## 3C-SiC, Si-site Fe (Fe_Si), 3C polytype, charge 0, spin 2, about C3v symmetry, nucleus: C with 4 Si at 1.88 to 1.89 Å, 4.75 Å from the atom with the most spin, mean of 3 alike
DD-PBE0 on HSE06 geometries results
remark: may be spin-contaminated
¹³C isotropic hyperfine parameter a_iso: 1.27 MHz
¹³C anisotropic hyperfine parameter b (A∥ = a + 2b): 0.22 MHz
Voronoi atomic spin population ρ: 0.003 electrons

## cubic diamond (C), complex formed by a substitutional O atom and a substitutional Mg atom (O_C–Mg_C), charge +1, spin 3/2, about Cs symmetry, nucleus: C with 4 C at 1.53 to 1.55 Å, 2.33 Å from the atom with the most spin, mean of 2 alike
DD-PBE0 on HSE06 geometries results
remark: the ground state is unsure
¹³C isotropic hyperfine parameter a_iso: 13.5 MHz
¹³C anisotropic hyperfine parameter b (A∥ = a + 2b): 1.85 MHz
Voronoi atomic spin population ρ: 0.043 electrons

## cubic In2O3, complex formed by O-site F and O-site C (F_O–C_O), charge 0, spin 1/2, about C1 symmetry, nucleus: C with 4 In at 2.11 to 2.33 Å, part of the defect and with the most spin
DFT-HSE06 results
remark: this charge is never the stable one
¹³C isotropic hyperfine parameter a_iso: 41.2 MHz
¹³C anisotropic hyperfine parameter b (A∥ = a + 2b): 55.4 MHz
Voronoi atomic spin population ρ: 0.686 electrons
atomic s spin population ρs (PAW sphere): 0.017 electrons
site-projected net spin of p character (PAW sphere): 0.321 electrons

## wurtzite AlN (P6_3mc), complex formed by Al-site Zr and N-site C (Zr_Al–C_N), charge -1, spin 1/2, about Cs symmetry, nucleus: C with 3 Al at 1.89 to 1.91 Å and 1 Zr at 2.14 Å, part of the defect, 2.14 Å from the atom with the most spin
DFT-HSE06 results
remark: rough, as it's sensitive to the k-mesh
¹³C isotropic hyperfine parameter a_iso: -8.00 MHz
¹³C anisotropic hyperfine parameter b (A∥ = a + 2b): 1.63 MHz

## zinc-blende GaAs (F-43m), complex formed by antisite Ga on the As sublattice and As-site C (Ga_As–C_As), charge 0, spin 1/2, about Cs symmetry, nucleus: C with 4 Ga at 1.98 to 2.07 Å, part of the defect, 4.34 Å from the atom with the most spin
r2SCAN on HSE06 geometries results
remark: probably depends on the cell's size; in a test radical the isotropic part was over 25% off the all-electron value
¹³C isotropic hyperfine parameter a_iso: -1.02 MHz
¹³C anisotropic hyperfine parameter b (A∥ = a + 2b): 0.23 MHz